## rhombohedral Rb₃NaIrO₆ (space group R-3c)
r²SCAN results
field gradient Vzz (Ir): -34.2 ×10²¹ V/m²
field gradient's asymmetry (Ir): 0.01
quadrupole coupling size (Ir): 674 MHz
highest NQR line (Ir): 337 MHz

## Mg3Ir3CuGa2 (space group P-62m)
r²SCAN results
field gradient Vzz (Ir): -21.8 ×10²¹ V/m²
field gradient's asymmetry (Ir): 0.40

## Ni5Pt2Sb (space group Fmmm)
r²SCAN results
field gradient Vzz (Pt): -9.38 ×10²¹ V/m²
field gradient's asymmetry (Pt): 0.20

## BaAuInSn2 (space group Imm2)
r²SCAN results
field gradient Vzz (Au): -2.82 ×10²¹ V/m²
field gradient's asymmetry (Au): 0.85

## orthorhombic (NH₄)₂HgCl₄·H₂O (space group Pbam)
r2SCAN+rVV10 results
field gradient Vzz (Hg): -33.9 ×10²¹ V/m²
field gradient's asymmetry (Hg): 0.05
quadrupole coupling size (Hg): 317 MHz
highest NQR line (Hg): 159 MHz

## Y3IrGa3Si2 (space group P-62m)
r²SCAN results
field gradient Vzz (Ir): 7.14 ×10²¹ V/m²
field gradient's asymmetry (Ir): 0.00
quadrupole coupling size (Ir): 141 MHz
highest NQR line (Ir): 70.4 MHz

## tetragonal Ce₂CrIrP₂O₂ (space group P-4m2)
r²SCAN results
field gradient Vzz (Ir): 10.4 ×10²¹ V/m²
field gradient's asymmetry (Ir): 0.00

## Sr2Rh2Ir (space group Immm)
r²SCAN results
field gradient Vzz (Ir): 17.9 ×10²¹ V/m²
field gradient's asymmetry (Ir): 0.49
quadrupole coupling size (Ir): 353 MHz
highest NQR line (Ir): 183 MHz

## tetragonal Y₂ScAl (space group P4mm)
r²SCAN results
field gradient Vzz (Sc): 0.20 ×10²¹ V/m²
field gradient's asymmetry (Sc): 0.24
quadrupole coupling size (Sc): 1.08 MHz
highest NQR line (Sc): 0.230 MHz
field gradient Vzz (Al): -1.69 ×10²¹ V/m²
field gradient's asymmetry (Al): 0.09

## orthorhombic BaCeAuSe₂S (space group Cmcm)
r2SCAN+rVV10 results
field gradient Vzz (Au): -7.27 ×10²¹ V/m²
field gradient's asymmetry (Au): 0.48

## tetragonal CaHfAu₂ (space group P4/mmm)
r²SCAN results
field gradient Vzz (Hf): 5.82 ×10²¹ V/m²

## tetragonal NpIrAl₄Si₂ (space group P4/mmm)
r²SCAN results
field gradient Vzz (Si): -0.40 ×10²¹ V/m²

## cubic La₃Ir₄Sn₄ (space group I-43m)
r²SCAN results
field gradient Vzz (Ir): -3.88 ×10²¹ V/m²
field gradient's asymmetry (Ir): 0.00

## tetragonal PtAu₆Zn (space group I4/mmm)
r²SCAN results
field gradient Vzz (Pt): -13.7 ×10²¹ V/m²
field gradient's asymmetry (Pt): 0.00

## Na2IrF6 (space group P42/mnm)
r²SCAN results
field gradient Vzz (Ir): -42.9 ×10²¹ V/m²
field gradient's asymmetry (Ir): 0.13

## monoclinic Pd₈Pt₂Zn (space group C2/m)
r²SCAN results
field gradient Vzz (Pt): -3.79 ×10²¹ V/m²
field gradient's asymmetry (Pt): 0.11

## MnAu2Zn2 (space group C2/m)
r²SCAN results
field gradient Vzz (Au): 7.07 ×10²¹ V/m²
field gradient's asymmetry (Au): 0.74

## monoclinic CuAgAuZn₃ (space group P2₁/m)
r²SCAN results
field gradient Vzz (Au): 8.76 ×10²¹ V/m²
field gradient's asymmetry (Au): 0.85
quadrupole coupling size (Au): 116 MHz
highest NQR line (Au): 64.6 MHz

## Ba3CaIrO6 (space group R-3c)
r²SCAN results
field gradient Vzz (Ir): -28.2 ×10²¹ V/m²
field gradient's asymmetry (Ir): 0.12
quadrupole coupling size (Ir): 556 MHz
highest NQR line (Ir): 279 MHz

## tetragonal La₂AuZn₄Ge₃ (space group P-4m2)
r²SCAN results
field gradient Vzz (Au): -25.7 ×10²¹ V/m²
field gradient's asymmetry (Au): 0.00

## rhombohedral Ba₂Pt₆SnB (space group R-3m)
r²SCAN results
field gradient Vzz (Ba): -0.94 ×10²¹ V/m²
quadrupole coupling size (Ba): 5.37 MHz
highest NQR line (Ba): 2.68 MHz
field gradient Vzz (Pt): -16.2 ×10²¹ V/m²
field gradient's asymmetry (Pt): 0.02

## orthorhombic WRu₂Ir (space group Cmcm)
r²SCAN results
field gradient Vzz (Ir): -8.96 ×10²¹ V/m²
field gradient's asymmetry (Ir): 0.21
quadrupole coupling size (Ir): 177 MHz
highest NQR line (Ir): 89.0 MHz

## Au2InSb (space group R-3m)
r²SCAN results
field gradient Vzz (Au): 3.62 ×10²¹ V/m²
field gradient's asymmetry (Au): 0.00
quadrupole coupling size (Au): 47.9 MHz
highest NQR line (Au): 23.9 MHz

## Sr4AuIn (space group Pnma)
r²SCAN results
field gradient Vzz (Au): -12.7 ×10²¹ V/m²
field gradient's asymmetry (Au): 0.20
quadrupole coupling size (Au): 168 MHz
highest NQR line (Au): 84.5 MHz